First-principles data

rev-vdW-DF2 run on the reaction NH3* → NH2* + H* on Ru(0001) precovered with 1.9 chd per nm², 1.59 nm² cell, chd: 1,3-cyclohexadiene (remark: this method missed its lab check on clean surfaces' barriers; the clean surface's cell may differ in width) finished: ETS(covered) − ETS(clean), both relative to the gas phase = 0.18 eV
rev-vdW-DF2 run on the reaction Rh(C2H4)2(Cp)* → Rh(C2H4)2* + (Cp)* on Rh(111) precovered with 12.7 H per nm², 1.57 nm² cell (remark: this method missed its lab check on clean surfaces' barriers; the clean surface's value is doubtful; DFT didn't follow the whole path; the saddle is mainly another motion than the bond's breaking) finished: ETS(covered) − ETS(clean), both relative to the gas phase = 0.28 eV
rev-vdW-DF2 run on surface reaction CO2_ads → CO_ads + O_ads on Mo(110) with 5.3 × 10¹⁴ cm⁻² of preadsorbed C, lateral cell area: 1.12 nm² (remark: this method missed its lab check on clean surfaces' barriers; the layer has a lower arrangement that the search missed; the surface itself rearranges) finished: ETS(covered) − ETS(clean), both relative to the gas phase = -0.35 eV